Simulation summary

Ba2ZrSnO6 in P4/mmm, tetragonal
functional: MACE-MPA-0 (machine-learned potential)
bulk modulus B0: 141 GPa